formula & space group & functional & elastic constant C44 [GPa] & Poisson's ratio (Hill average) & longitudinal speed of sound in a polycrystal [km/s] & transverse speed of sound in a polycrystal [km/s] & elastic Debye temperature [K] \\
\hline
CoO$_{2}$Sr$_{2}$Te$_{2}$Zn & P3m1 & MACE-MPA-0 (machine-learned potential) & 21.08 & 0.297 & 3.853 & 2.069 & 240.0 \\